Relaxed structures from a DFT study of interstitial H near the interface of Al2O3 on Ge(001)

They can include metastable forms and reference structures, such as a clean host or a free molecule. Learned potentials proposed many of the starting structures, and made any amorphous part.

A periodic cell (Al104Ge192H9O180, charge +1), relaxed in HSE06:
485
Lattice="11.3521 11.3521 0 -11.3521 11.3521 0 0.9681 0.4424 29.8057" pbc="T T T"
O -2.799 8.739 0.091
O 8.532 8.758 0.064
Ge 5.019 10.561 0.433
Ge -6.334 10.569 0.453
Ge -9.284 13.31 0.515
Ge 2.062 13.312 0.512
Ge -6.955 15.594 0.47
Ge 4.386 15.583 0.491
Ge -0.753 4.881 0.736
Ge -3.881 12.785 0.684
Ge 7.483 12.772 0.684
Ge -0.755 16.229 0.741
Ge 1.081 6.554 0.807
Ge 7.472 7.46 0.8
Ge 1.073 17.905 0.807
Ge -3.874 7.458 0.85
Ge -1.455 9.72 0.871
Ge -1.473 21.069 0.853
Ge 0.308 3.041 1.921
Ge -8.012 11.658 1.905
Ge 3.343 11.653 1.89
Ge -5.378 14.3 1.919
Ge 5.98 14.29 1.917
Ge 0.31 14.394 1.929
Ge 3.082 5.752 1.951
Ge -5.506 8.811 2.002
Ge 5.843 8.8 1.981
Ge 3.077 17.108 1.954
Ge -2.497 5.85 2.109
Ge 0.258 8.484 2.076
Ge -2.508 17.212 2.09
Ge 0.247 19.84 2.065
Ge -2.569 11.429 2.181
Ge 8.783 11.42 2.187
Ge -9.597 10.124 3.226
Ge 1.762 10.127 3.228
Ge -6.882 7.264 3.335
Ge 4.473 7.263 3.329
Ge -1.06 1.557 3.383
Ge -4.016 4.412 3.368
Ge -1.059 12.911 3.386
Ge -4.014 15.771 3.365
Ge 1.763 4.32 3.459
Ge -4.007 10.026 3.549
Ge 7.339 10.012 3.538
Ge 4.63 12.95 3.487
Ge -6.722 12.959 3.494
Ge 1.764 15.675 3.466
Ge -1.16 7.242 3.619
Ge -1.168 18.595 3.609
Ge -2.55 2.979 4.777
Ge -5.416 5.859 4.784
Ge 5.935 5.862 4.783
Ge -8.268 8.688 4.77
Ge 3.088 8.687 4.769
Ge -10.989 11.49 4.784
Ge 0.366 11.49 4.786
Ge -2.549 14.335 4.777
Ge 0.318 5.757 4.87
Ge -5.37 11.503 4.915
Ge 5.979 11.492 4.906
Ge -8.192 14.311 4.905
Ge 3.165 14.306 4.903
Ge 0.311 17.111 4.867
Ge -2.578 8.66 4.975
Ge -2.583 20.008 4.971
Ge -1.137 4.366 6.248
Ge 1.701 7.248 6.239
Ge -6.831 10.063 6.24
Ge 4.521 10.061 6.242
Ge 1.697 18.599 6.238
Ge -4.006 7.209 6.302
Ge -1.096 10.11 6.256
Ge -9.617 12.881 6.283
Ge -3.929 12.929 6.275
Ge 1.74 12.881 6.286
Ge 7.419 12.921 6.267
Ge -1.135 15.718 6.251
Ge -6.795 15.787 6.254
Ge 4.563 15.781 6.256
Ge -4.008 18.561 6.304
Ge -1.101 21.461 6.251
Ge 0.279 2.961 7.671
Ge -2.546 5.785 7.676
Ge 3.13 5.838 7.673
Ge 0.276 8.648 7.674
Ge -5.419 8.66 7.683
Ge 5.932 8.661 7.686
Ge -8.211 11.462 7.695
Ge -2.511 11.511 7.697
Ge 3.143 11.458 7.701
Ge 8.835 11.509 7.693
Ge 0.283 14.312 7.676
Ge 5.978 14.343 7.672
Ge -5.379 14.353 7.669
Ge -2.551 17.134 7.675
Ge 3.131 17.185 7.668
Ge 0.272 20.001 7.67
Ge -1.118 1.568 9.119
Ge -3.945 4.377 9.1
Ge 1.699 4.4 9.085
Ge -1.146 7.221 9.105
Ge 4.529 7.249 9.103
Ge -3.968 10.073 9.089
Ge 1.7 10.054 9.085
Ge 7.383 10.077 9.091
Ge -6.789 12.906 9.092
Ge -1.112 12.92 9.127
Ge 4.565 12.901 9.101
Ge -3.957 15.737 9.101
Ge 1.709 15.749 9.089
Ge -1.147 18.568 9.099
Ge 4.531 18.595 9.097
Ge 1.698 21.408 9.076
Ge 3.099 2.944 10.503
Ge 0.292 5.815 10.541
Ge 5.982 5.837 10.475
Ge -2.575 8.638 10.531
Ge 3.088 8.641 10.51
Ge 8.775 8.632 10.521
Ge -5.35 11.516 10.534
Ge 0.321 11.489 10.504
Ge 11.669 11.494 10.492
Ge -2.567 14.313 10.53
Ge 3.098 14.286 10.518
Ge 8.801 14.313 10.542
Ge 0.292 17.163 10.535
Ge 5.985 17.175 10.465
Ge 3.087 19.993 10.497
Ge 6.003 11.513 10.55
Ge 4.559 4.396 11.821
Ge 4.575 15.734 11.826
Ge -1.116 4.358 11.949
Ge -6.847 10.08 11.857
Ge -1.134 10.107 11.875
Ge 4.503 10.08 11.877
Ge 10.232 10.09 11.855
Ge -1.126 15.704 11.926
Ge 1.697 1.519 11.983
Ge -4.004 7.2 11.961
Ge 7.34 7.227 11.972
Ge 1.688 7.263 11.981
Ge -3.926 12.904 12.015
Ge 1.691 12.869 12.007
Ge 7.432 12.913 12.025
Ge 1.688 18.619 11.971
Ge 3.166 17.112 13.241
Ge 3.175 5.774 13.264
Ge -5.499 8.66 13.286
Ge 5.855 8.684 13.328
Ge -5.416 14.403 13.307
Ge 5.939 14.395 13.343
Ge -2.528 17.135 13.328
Ge 0.243 2.9 13.425
Ge -2.551 5.752 13.357
Ge 0.252 8.762 13.35
Ge -8.209 11.432 13.385
Ge 3.145 11.426 13.415
Ge 8.926 11.448 13.386
Ge -2.426 11.485 13.414
Ge 0.149 14.202 13.419
Ge 0.258 20.117 13.355
Ge -4.025 10.071 14.606
Ge 1.717 15.671 14.572
Ge 1.807 4.32 14.666
Ge -1.177 7.298 14.681
Ge 7.309 10.129 14.653
Ge -6.707 12.853 14.708
Ge 4.486 18.533 14.731
Ge -1.194 18.685 14.692
Ge 4.471 7.204 14.764
Ge 4.648 12.855 14.758
Ge -3.896 15.676 14.784
Ge 1.63 10.131 14.91
Ge 7.473 15.617 14.854
Ge 1.677 21.468 14.906
Ge 10.277 12.828 15.018
Ge -1.263 12.956 15.127
Ge 0.406 5.894 15.843
Ge 0.387 17.251 15.82
Ge -5.08 6.041 15.992
Ge 6.26 6.054 16.003
Ge -2.813 8.553 16.037
Ge -4.928 11.835 15.969
Ge 6.506 11.962 16.031
Ge 2.96 14.115 16.009
Ge 8.523 8.597 16.055
Ge -8.246 14.131 16.115
Ge 2.774 8.356 16.16
Ge 8.313 13.711 16.22
Ge 2.793 19.67 16.161
Ge -3.447 13.813 16.38
Ge 0.514 11.738 16.542
Ge 0.651 0.385 16.579
O -3.88 7.201 16.718
O 7.448 7.248 16.681
O 1.494 7.065 16.825
O 1.504 18.384 16.823
H -0.313 5.21 17.021
O 1.691 13.216 17.048
H -0.327 16.559 16.999
O 1.774 1.878 17.091
H -5.467 11.473 17.338
O -2.258 9.471 17.382
O 9.088 9.5 17.404
O -4.98 14.504 17.378
O -7.796 9.104 17.484
O 3.576 9.134 17.461
H 6.066 11.641 17.45
O 3.356 14.97 17.529
O 6.189 14.686 17.553
O 3.574 3.527 17.657
O 5.773 5.847 17.729
O 5.619 17.298 17.68
O 8.716 13.839 17.958
O 0.306 10.981 18.075
O -2.676 13.636 18.056
O 0.35 22.333 18.092
O -4.894 9.149 18.171
O 6.458 9.16 18.187
Al 4.92 15.664 18.154
Al -6.11 15.577 18.409
Al -4.767 7.367 18.515
Al 6.578 7.362 18.545
Al 1.743 14.442 18.53
Al 1.848 3.149 18.587
Al 0.999 6.756 18.592
Al 0.945 18.081 18.582
Al -6.574 9.194 18.673
Al 4.769 9.192 18.688
O 1.698 5.093 18.804
O 1.609 16.397 18.805
Al 6.985 13.868 18.93
O 0.073 3.06 18.982
Al -2.971 9.351 18.99
Al 8.328 9.374 19.006
Al -4.325 13.745 18.965
O -0.004 14.364 18.97
O 1.27 8.327 19.183
O -5.57 12.581 19.156
O 5.759 12.683 19.25
O 1.233 19.645 19.178
O -0.597 6.216 19.327
O -0.645 17.536 19.328
O -3.263 7.587 19.448
Al 0.341 9.77 19.378
O -3.236 18.93 19.39
Al 0.331 21.106 19.389
Al -1.538 13.522 19.544
Al 9.864 13.6 19.531
O -6.301 7.703 19.591
O 5.041 7.692 19.573
O -4.769 15.267 19.748
O 4.359 4.777 19.836
O -1.291 9.135 19.834
O 4.353 16.071 19.751
O -1.302 20.501 19.848
O -6.879 10.387 19.935
O 4.435 10.418 19.911
Al -0.174 4.579 20.028
Al -0.219 15.893 20.005
O -3.67 10.561 20.106
O 7.676 10.649 20.056
O 8.183 13.181 20.149
O 2.498 3.011 20.237
Al -5.321 11.301 20.212
Al 6.007 11.323 20.209
O 2.468 14.306 20.178
O 6.854 15.203 20.181
Al 2.698 4.927 20.336
O -3.29 13.19 20.347
Al 2.635 16.168 20.29
Al -1.602 18.774 20.325
Al -1.541 7.413 20.355
O -1.635 3.775 20.612
O -1.134 12.018 20.576
O 10.295 12.071 20.591
O -1.652 15.06 20.644
O 1.342 10.699 20.684
O 1.381 22.005 20.701
O 2.841 17.829 20.986
O 2.948 6.573 21.092
Al -8.235 10.447 21.089
Al 3.084 10.481 21.08
Al -5.743 15.779 21.148
Al 5.501 15.8 21.101
Al 4.345 18.727 21.162
O 1.045 4.969 21.27
Al 4.513 7.504 21.263
H -4.283 8.699 21.307
Al 8.546 11.744 21.29
O 0.998 16.209 21.27
Al -2.863 11.658 21.402
Al 8.168 14.647 21.369
Al 11.654 11.777 21.65
Al -3.004 14.456 21.587
O 5.639 6.132 21.695
O -0.167 7.405 21.733
Al 0.24 11.774 21.654
O 5.554 17.501 21.69
O -0.219 18.67 21.719
O -2.518 6.88 21.83
O -2.61 18.337 21.814
Al 2.747 2.381 21.88
Al 1.393 6.603 21.935
Al 2.662 13.719 21.873
Al 1.316 17.848 21.91
O -7.775 8.908 21.967
O 3.506 9 22
O 6.199 11.511 21.986
O -5.029 11.56 21.971
O -7.872 11.971 22.008
O 3.414 12.011 22.019
O -4.713 8.435 22.134
O 6.228 8.524 22.112
O -6.782 14.625 22.066
O 4.509 14.72 22.068
O 1.006 1.869 22.327
Al -4.18 6.547 22.326
Al 7.045 6.992 22.29
O 0.927 13.239 22.316
O -4.118 15.563 22.338
O 8.555 13.193 22.446
O 7.42 15.909 22.48
O 8.494 10.418 22.645
O -2.565 13.04 22.578
O -2.822 10.356 22.745
Al -6.402 11.94 23.034
Al -1.279 7.094 23.08
Al 6.753 9.91 23.069
O 11.287 10.884 23.148
Al 4.868 11.944 23.07
Al -1.358 18.456 23.058
O -0.059 10.878 23.166
Al -4.489 9.846 23.262
O 2.589 3.236 23.505
O 2.543 14.588 23.489
O 1.745 17.967 23.541
O 1.692 6.676 23.598
Al -7.492 9.041 23.749
Al 3.859 9.064 23.757
O -6.199 10.321 23.772
Al -7.043 14.787 23.818
Al 4.261 14.831 23.826
Al 9.747 10.28 23.935
O 5.099 10.381 23.88
O -3.963 17.793 23.949
Al 0.901 2.678 24.045
Al -1.538 10.254 24.031
O -4.006 6.473 24.075
Al 8.811 13.242 24.148
Al 0.869 14.039 24.055
Al -4.245 15.938 24.099
O -1.364 19.832 24.148
O -1.35 8.446 24.204
Al 7.122 15.954 24.232
O -0.975 17.15 24.229
O -0.976 5.783 24.269
O -6.504 13.146 24.303
Al -2.492 13.195 24.291
O 4.812 13.199 24.294
O -1.073 2.881 24.377
O 4.427 7.585 24.37
O -1.062 14.248 24.426
O 4.475 18.952 24.382
O -6.05 16.115 24.522
O -8.741 10.013 24.615
O 2.591 10.012 24.642
Al 1.065 10.915 24.571
O -3.986 14.114 24.572
O 7.349 14.146 24.608
O 5.284 16.129 24.555
Al 1.054 22.261 24.555
Al 0.774 17.276 24.714
Al 0.768 5.906 24.75
O 7.141 9.137 24.802
O -4.212 9.139 24.932
O 9.028 11.638 24.919
O -2.32 11.581 25.011
O 1.323 1.225 25.053
O 1.312 12.589 25.054
O 0.86 4.214 25.182
O 0.852 15.593 25.179
Al -1.411 4.36 25.391
Al 4.896 6.337 25.43
Al 7.626 7.489 25.356
Al -1.415 15.755 25.391
Al -3.706 7.486 25.456
Al 4.917 17.706 25.46
O -0.15 10.078 25.577
O -0.129 21.414 25.568
O -3.194 16.061 25.663
O -3.181 4.698 25.757
Al -0.644 19.617 25.914
Al -0.629 8.249 25.964
Al 5.172 12.833 26.039
O 6.582 11.75 26.131
Al -6.172 12.816 26.056
O 0.678 18.355 26.106
O 0.675 6.98 26.155
Al 6.421 9.999 26.233
O -4.768 11.725 26.2
Al -4.048 14.594 26.324
Al -4.919 9.983 26.379
Al -8.106 10.142 26.366
Al 3.258 10.15 26.361
O -7.627 11.925 26.444
O 3.719 11.942 26.446
Al 7.306 14.57 26.384
O -2.315 19.001 26.381
O -5.022 6.908 26.527
O 6.333 6.892 26.455
O -2.295 7.653 26.463
O 2.768 3.089 26.66
O 3.771 5.872 26.715
Al -2.945 11.69 26.745
Al 8.41 11.697 26.668
O 2.755 14.46 26.652
O 3.767 17.238 26.722
Al -9.225 12.786 26.755
Al 2.123 12.802 26.76
O -5.692 14.324 26.811
O 5.646 14.327 26.832
O 4.891 9.618 26.942
O -2.839 13.506 26.912
Al 0.917 3.818 26.962
O -0.893 4.015 27.045
O 2.776 8.508 26.96
O -6.481 9.611 26.989
O 8.489 13.485 26.986
Al 0.907 15.195 26.953
O -0.905 15.413 27.049
O 2.769 19.855 26.956
O -9.651 10.96 27.214
O 1.693 10.975 27.215
Al 2.157 6.834 27.271
O 7.924 9.984 27.274
Al 2.143 18.191 27.262
O -3.418 9.983 27.385
Al -0.084 10.59 27.44
Al -0.083 21.915 27.415
O 0.599 2.15 27.499
O 9.999 11.737 27.518
O 0.582 13.528 27.485
Al 3.458 4.346 27.612
O -1.362 11.758 27.585
Al 3.454 15.708 27.611
O -0.65 20.256 27.632
O -0.622 8.926 27.663
Al -1.213 13.641 27.769
Al 10.148 13.604 27.771
O 1.777 5.083 27.859
Al 8.971 8.682 27.911
O 1.768 16.451 27.853
Al -2.347 8.681 27.994
Al -4.966 6.84 28.327
Al 6.389 6.835 28.264
Al 3.885 8.621 28.429
Al 3.865 19.967 28.449
O -3.358 7.481 28.934
O 7.994 7.485 28.878
H -5.819 10.516 28.912
H 5.563 10.511 28.881
O -5.114 16.557 28.872
O 6.239 16.555 28.906
O 2.547 7.332 28.971
Al -9.226 11.042 28.987
Al 2.14 11.047 28.982
O -8.74 12.708 28.991
O 2.599 12.722 28.979
O 2.53 18.684 28.968
O -6.122 7.802 29.102
O 5.248 7.797 29.059
H -0.371 5.044 29.17
H -0.363 16.385 29.173
O 0.427 10.802 29.304
O 0.409 22.145 29.282
O 3.962 3.767 29.364
O 3.304 9.933 29.441
O 9.637 13.912 29.446
O -1.764 13.957 29.426
O 3.95 15.127 29.367
O -8.075 9.921 29.461
O -4.058 12.111 29.7
O 7.301 12.102 29.707

A periodic cell (Al104Ge192H9O180, charge -1), relaxed in HSE06:
485
Lattice="11.3521 11.3521 0 -11.3521 11.3521 0 0.9681 0.4424 29.8057" pbc="T T T"
O -2.81 8.713 0.096
O 8.526 8.742 0.083
Ge 5.001 10.559 0.433
Ge -6.343 10.559 0.459
Ge -9.291 13.307 0.527
Ge 2.051 13.308 0.545
Ge -6.965 15.584 0.477
Ge 4.368 15.564 0.516
Ge -0.755 4.879 0.74
Ge -3.882 12.774 0.681
Ge 7.462 12.775 0.677
Ge -0.765 16.22 0.747
Ge 1.079 6.553 0.805
Ge -3.889 7.437 0.841
Ge 7.463 7.448 0.815
Ge 1.065 17.894 0.816
Ge -1.469 9.698 0.867
Ge -1.48 21.056 0.866
Ge 0.308 3.042 1.932
Ge -8.015 11.654 1.911
Ge 3.341 11.652 1.909
Ge -5.378 14.292 1.918
Ge 5.968 14.279 1.936
Ge 0.3 14.394 1.947
Ge 3.078 5.75 1.954
Ge -5.513 8.798 2.002
Ge 5.834 8.799 1.981
Ge 3.066 17.102 1.969
Ge -2.505 5.843 2.11
Ge 0.252 8.479 2.078
Ge -2.511 17.206 2.103
Ge 0.245 19.833 2.072
Ge -2.572 11.418 2.179
Ge 8.778 11.426 2.177
Ge -9.6 10.122 3.23
Ge 1.756 10.123 3.232
Ge -6.887 7.259 3.342
Ge 4.468 7.262 3.333
Ge -1.064 1.556 3.385
Ge -4.02 4.407 3.373
Ge -1.068 12.903 3.392
Ge -4.02 15.765 3.369
Ge 1.763 4.322 3.469
Ge -4.012 10.018 3.547
Ge 7.335 10.017 3.535
Ge 4.628 12.942 3.508
Ge -6.722 12.955 3.497
Ge 1.755 15.674 3.483
Ge -1.166 7.236 3.619
Ge -1.17 18.592 3.618
Ge -2.55 2.979 4.78
Ge -5.416 5.858 4.789
Ge 5.935 5.861 4.785
Ge -8.27 8.689 4.775
Ge 3.086 8.688 4.772
Ge -10.989 11.49 4.785
Ge 0.364 11.489 4.79
Ge -2.553 14.334 4.781
Ge 0.315 5.758 4.875
Ge -5.371 11.498 4.915
Ge 5.984 11.49 4.918
Ge -8.188 14.31 4.91
Ge 3.163 14.307 4.913
Ge 0.309 17.114 4.88
Ge -2.579 8.659 4.975
Ge -2.584 20.015 4.97
Ge 1.699 7.252 6.241
Ge -6.833 10.065 6.245
Ge 4.522 10.06 6.245
Ge 1.697 18.605 6.246
Ge -1.138 4.367 6.252
Ge -4.007 7.211 6.306
Ge -1.097 10.111 6.259
Ge -9.616 12.882 6.286
Ge -3.932 12.927 6.276
Ge 1.737 12.882 6.291
Ge 7.423 12.924 6.273
Ge -1.14 15.72 6.255
Ge -6.789 15.787 6.259
Ge 4.563 15.784 6.262
Ge -4.006 18.565 6.303
Ge -1.099 21.464 6.254
Ge 0.281 2.965 7.673
Ge -2.545 5.79 7.68
Ge 3.134 5.842 7.669
Ge -5.418 8.665 7.687
Ge 0.279 8.655 7.678
Ge 5.937 8.664 7.686
Ge -8.209 11.466 7.703
Ge -2.511 11.517 7.698
Ge 3.147 11.464 7.701
Ge 8.845 11.518 7.694
Ge 0.283 14.319 7.676
Ge 5.983 14.348 7.676
Ge -5.372 14.353 7.677
Ge -2.546 17.145 7.681
Ge 3.134 17.194 7.671
Ge 0.274 20.008 7.679
Ge -1.114 1.578 9.127
Ge -3.943 4.384 9.105
Ge 1.703 4.408 9.08
Ge -1.142 7.227 9.107
Ge -6.82 7.252 9.103
Ge 4.534 7.252 9.098
Ge -3.967 10.084 9.089
Ge 1.706 10.063 9.086
Ge 7.393 10.084 9.082
Ge -6.787 12.911 9.101
Ge -1.11 12.926 9.126
Ge 4.569 12.908 9.101
Ge -3.942 15.738 9.105
Ge 1.708 15.76 9.085
Ge -1.143 18.579 9.114
Ge 1.698 21.416 9.088
Ge 3.094 2.954 10.505
Ge 0.303 5.823 10.539
Ge 5.987 5.837 10.464
Ge 3.098 8.647 10.504
Ge -2.569 8.651 10.526
Ge 8.782 8.658 10.53
Ge -5.342 11.525 10.544
Ge 0.329 11.504 10.5
Ge 6.02 11.52 10.539
Ge 11.672 11.507 10.503
Ge -2.542 14.326 10.544
Ge 3.1 14.302 10.508
Ge 0.304 17.173 10.545
Ge 5.986 17.183 10.469
Ge 3.089 20 10.507
Ge 8.808 14.329 10.55
Ge 4.56 4.406 11.813
Ge 4.561 15.754 11.825
Ge -6.847 10.092 11.864
Ge -1.119 10.116 11.865
Ge 4.527 10.08 11.858
Ge 10.224 10.126 11.879
Ge 1.688 1.545 11.994
Ge -1.093 4.367 11.954
Ge -4.002 7.221 11.953
Ge 7.348 7.229 11.952
Ge 1.699 7.272 11.977
Ge -3.908 12.916 12.019
Ge 1.7 12.889 11.998
Ge 7.436 12.919 12.021
Ge -1.085 15.701 11.954
Ge 1.694 18.628 11.989
Ge -2.515 5.801 13.335
Ge 3.184 5.783 13.264
Ge -5.495 8.67 13.29
Ge 5.857 8.663 13.314
Ge 0.273 8.779 13.344
Ge -5.415 14.415 13.297
Ge 5.933 14.405 13.318
Ge 3.173 17.125 13.272
Ge -2.508 17.157 13.308
Ge 3.159 11.432 13.367
Ge -8.213 11.455 13.382
Ge -2.384 11.508 13.41
Ge 8.95 11.519 13.422
Ge 0.264 20.143 13.358
Ge 0.213 2.892 13.463
Ge 0.217 14.224 13.471
Ge -4.008 10.103 14.564
Ge 7.34 10.105 14.594
Ge 1.804 4.334 14.656
Ge -1.174 7.351 14.695
Ge -6.701 12.867 14.704
Ge 4.637 12.855 14.72
Ge -3.893 15.713 14.744
Ge 1.79 15.68 14.67
Ge -1.171 18.685 14.688
Ge 4.466 7.209 14.781
Ge 7.457 15.688 14.779
Ge 4.476 18.569 14.753
Ge 1.654 10.175 14.876
Ge 1.646 21.535 14.905
Ge 10.122 13.004 15.138
Ge -1.221 12.972 15.151
Ge 0.405 5.918 15.83
Ge -4.897 11.858 15.94
Ge 0.408 17.28 15.852
Ge -5.087 6.069 15.998
Ge 6.271 6.063 16.017
Ge -2.836 8.606 16.038
Ge 8.538 8.599 16.036
Ge 6.436 11.854 15.975
Ge 3.076 14.121 16.123
Ge -8.234 14.155 16.11
Ge 2.78 19.743 16.134
Ge 2.756 8.38 16.163
Ge -3.443 13.87 16.331
Ge 7.91 13.836 16.391
Ge 0.575 0.473 16.558
Ge 0.603 11.745 16.579
O -3.868 7.228 16.658
O 7.453 7.27 16.679
O 1.484 7.079 16.833
O 1.475 18.504 16.794
H -0.313 5.219 17.002
H -0.293 16.608 17.039
O 1.775 1.922 17.08
O 1.756 13.247 17.114
H -5.408 11.477 17.313
O -4.944 14.52 17.343
O 9.077 9.528 17.378
O -2.325 9.552 17.374
H 5.924 11.487 17.354
O 6.375 14.492 17.375
O -7.79 9.12 17.47
O 3.591 9.104 17.469
O 3.567 14.91 17.634
O 3.613 3.52 17.653
O 5.823 5.833 17.747
O 5.776 17.204 17.72
O 0.566 10.627 17.873
O -2.609 13.78 17.953
O -4.929 9.11 18.147
O 8.702 13.675 18.057
O 0.339 22.401 18.075
O 6.46 9.166 18.217
Al -6.056 15.536 18.406
Al 5.24 15.576 18.396
Al 1.859 3.139 18.582
Al 1.005 6.707 18.596
Al -4.77 7.35 18.561
Al 6.602 7.365 18.565
Al 1.805 14.612 18.551
Al 1.046 18.206 18.586
Al -6.595 9.152 18.693
Al 4.764 9.167 18.711
O 0.026 14.809 18.719
O 1.73 5.059 18.799
O 1.824 16.609 18.783
Al -4.202 13.713 18.939
O 0.072 3.042 18.988
Al -2.968 9.342 19.011
Al 8.336 9.395 18.986
O -5.467 12.557 19.033
Al 7.044 13.75 18.983
O 5.786 12.604 19.199
O 1.307 19.769 19.199
O -0.599 6.152 19.315
O 1.325 8.21 19.3
O -0.575 17.694 19.298
O -3.222 7.55 19.389
Al 0.411 9.7 19.385
Al -1.353 13.715 19.352
O -3.206 18.962 19.398
Al 0.345 21.193 19.382
Al 9.868 13.567 19.538
O -6.293 7.679 19.615
O 5.065 7.669 19.587
O 6.602 15.291 19.722
O 4.411 4.736 19.83
O -1.253 9.079 19.751
O -4.716 15.198 19.751
O 4.357 16.096 19.831
O -1.289 20.574 19.827
O -6.914 10.405 19.907
O 4.426 10.382 19.942
O -0.357 12.46 19.916
Al -0.138 4.55 20.042
Al -0.202 16.069 19.988
O -3.722 10.525 20.096
O 7.69 10.661 20.056
Al -5.341 11.292 20.13
O 2.51 2.992 20.233
Al 5.994 11.279 20.219
O -3.074 13.136 20.247
O 2.402 14.417 20.222
Al 2.751 4.903 20.337
Al -1.555 7.389 20.314
O 8.108 13.24 20.349
Al 2.704 16.319 20.337
Al -1.55 18.858 20.331
O 10.26 12.053 20.565
O -1.598 15.162 20.592
O -1.571 3.717 20.686
O 1.312 10.577 20.731
O 1.358 22.09 20.701
O 3.008 6.52 21.129
Al 3.036 10.435 21.1
Al -8.258 10.483 21.086
Al -5.686 15.736 21.146
Al 5.602 15.731 21.12
O 1.023 16.399 21.232
O 2.99 17.924 21.153
O 1.085 4.958 21.264
Al 4.554 7.476 21.286
H -1.502 11.045 21.318
Al 8.533 11.664 21.347
Al 4.561 18.833 21.312
Al -3.067 11.564 21.503
Al 0.036 11.785 21.486
Al -2.914 14.418 21.498
Al 8.417 14.464 21.612
O 5.704 6.097 21.677
O -0.2 7.336 21.708
Al 11.614 11.806 21.666
O 5.652 17.412 21.688
O -0.176 18.792 21.727
O -2.578 6.953 21.823
O -5.047 11.788 21.823
Al 2.554 13.666 21.829
O -2.556 18.352 21.812
Al 2.742 2.377 21.884
Al 1.409 6.614 21.898
Al 1.399 18.004 21.927
O -7.856 8.999 22.004
O 3.517 8.958 22.012
O 6.232 11.508 21.99
O -7.878 12.004 22.005
O 3.397 11.987 21.996
O 6.236 8.488 22.118
O -6.777 14.635 22.069
O 4.617 14.595 22.055
O -5.163 8.382 22.198
O 0.976 1.897 22.339
Al -4.271 6.86 22.284
Al 7.097 6.971 22.274
O 0.862 13.174 22.342
O -4.054 15.505 22.309
O 7.305 15.578 22.346
O -2.55 13.01 22.543
O 8.805 13.013 22.578
O 8.48 10.336 22.672
O -3.092 10.271 22.889
Al -6.356 11.983 22.975
Al 4.857 11.953 23.037
Al -1.31 7.097 23.058
Al 6.732 9.869 23.098
Al -1.299 18.461 23.053
O -0.103 10.873 23.17
O 11.266 10.89 23.163
Al -4.646 9.589 23.353
O 2.53 14.574 23.426
O 2.597 3.226 23.515
O 1.674 6.707 23.572
O 1.684 18.068 23.597
Al 3.843 9.049 23.763
Al -7.523 9.074 23.751
O -6.214 10.377 23.763
Al -7.032 14.778 23.816
Al 4.256 14.778 23.758
Al -1.611 10.249 23.94
O 5.092 10.374 23.859
O -3.945 17.767 23.938
O -3.983 6.394 23.979
Al 9.744 10.243 23.953
Al 0.853 13.991 24.019
Al 0.912 2.685 24.057
Al -4.22 15.898 24.066
Al 7.076 15.895 24.1
O -0.986 5.777 24.242
O -1.372 8.447 24.187
O -0.977 17.133 24.224
O -1.356 19.81 24.18
O -6.497 13.141 24.296
Al -2.483 13.167 24.254
O 4.789 13.162 24.311
Al 8.859 13.176 24.29
O -1.066 2.883 24.429
O 4.428 7.577 24.389
O -1.067 14.23 24.415
O 4.409 18.973 24.433
Al 1.028 10.897 24.524
O -6.03 16.099 24.515
O 5.259 16.098 24.51
O 2.583 10.007 24.639
O -3.977 14.075 24.562
O 7.357 14.093 24.571
Al 1.043 22.26 24.566
Al 0.763 5.916 24.719
O -8.757 10.025 24.651
Al 0.763 17.258 24.724
O 7.119 9.103 24.827
O -4.319 8.964 25.017
O -2.297 11.569 25.007
O 9.027 11.552 24.988
O 1.311 1.225 25.063
O 1.311 12.566 25.055
O 0.872 4.229 25.176
O 0.858 15.57 25.169
Al -1.43 4.384 25.387
Al 4.903 6.313 25.427
Al 7.633 7.451 25.355
Al -1.417 15.729 25.375
Al 4.867 17.665 25.437
Al -3.716 7.322 25.46
O -0.107 10.035 25.606
O -3.194 16.03 25.648
O -0.122 21.403 25.592
O -3.212 4.693 25.676
Al -0.634 8.251 25.939
Al -0.642 19.598 25.934
Al -6.163 12.775 26.035
Al 5.162 12.81 26.043
O 0.667 6.969 26.138
O 0.651 18.317 26.142
O -4.773 11.665 26.195
O 6.572 11.719 26.167
Al 6.404 9.965 26.254
Al -4.045 14.559 26.305
Al 7.296 14.565 26.325
O -2.298 7.59 26.446
Al -4.931 9.924 26.413
Al -8.124 10.134 26.384
Al 3.229 10.143 26.357
O -2.32 18.979 26.397
O -5.043 6.769 26.522
O 6.338 6.863 26.46
O -7.633 11.918 26.46
O 3.712 11.927 26.469
O 2.747 3.086 26.678
O 3.767 5.859 26.712
Al -2.943 11.656 26.722
Al 8.389 11.656 26.716
Al 2.103 12.777 26.735
O 2.743 14.436 26.672
O 3.729 17.212 26.719
Al -9.234 12.781 26.761
O -5.684 14.281 26.799
O 5.661 14.303 26.825
O -2.855 13.47 26.93
O 8.515 13.476 26.888
Al 0.895 15.169 26.944
Al 0.902 3.826 26.953
O -0.909 4.04 27.041
O 2.754 8.5 26.966
O -6.504 9.595 27.03
O 4.867 9.601 26.952
O -0.915 15.383 27.037
O 2.734 19.85 26.98
O -9.663 10.965 27.236
O 1.696 10.965 27.239
Al 2.141 6.83 27.261
O 7.899 9.95 27.313
Al 2.122 18.173 27.27
O -3.416 9.946 27.387
Al -0.084 10.551 27.424
Al -0.096 21.909 27.431
O 0.574 2.156 27.49
O 0.574 13.503 27.487
Al 3.437 4.347 27.619
O -1.363 11.723 27.582
O 9.973 11.725 27.573
Al 3.416 15.694 27.628
O -0.663 20.247 27.649
O -0.642 8.886 27.663
Al -1.221 13.606 27.76
Al 10.131 13.61 27.754
O 1.76 5.085 27.863
Al 8.962 8.652 27.922
O 1.739 16.426 27.87
Al -2.358 8.631 27.968
Al -4.982 6.786 28.322
Al 6.385 6.817 28.266
Al 3.88 8.615 28.422
Al 3.856 19.952 28.452
O -3.372 7.447 28.926
H -5.834 10.509 28.919
H 5.537 10.516 28.881
O -5.124 16.543 28.881
O 6.246 16.52 28.946
O -3.36 18.81 28.897
O 2.55 7.313 28.969
Al -9.231 11.029 29.002
Al 2.131 11.032 28.996
O -8.766 12.702 29.014
O 2.575 12.707 29.038
O 2.531 18.655 28.979
O -6.13 7.767 29.085
O 5.246 7.789 29.055
H -0.375 5.03 29.178
H -0.379 16.371 29.182
O 0.418 10.765 29.305
O 0.405 22.128 29.299
O 3.949 3.763 29.371
O -1.759 13.935 29.425
O 9.573 13.94 29.41
O 3.933 15.119 29.385
O -8.086 9.901 29.48
O 3.295 9.913 29.456
O -4.067 12.099 29.714
O 7.286 12.098 29.701
